First-principles data

crystal	theory	length of the Nb-H bond to the dissociating ligand before dissociation [Å]	total Wiberg-Mayer bond order to the leaving ligand	relaxed force constant of the bond that breaks [N/m]	QTAIM charge of the leaving ligand in the reactant [e]	vertical electronic dissociation energy (unrelaxed fragments) [kJ/mol]
the gas-phase reaction Nb(O)H3 → Nb(O)H2 + H	PBE0-D3(BJ)	1.772	0.89	191	-0.45	292
gas-phase reaction NbH5 → NbH4 + H	PBE0-D3(BJ)	1.774	0.93	186	-0.48	297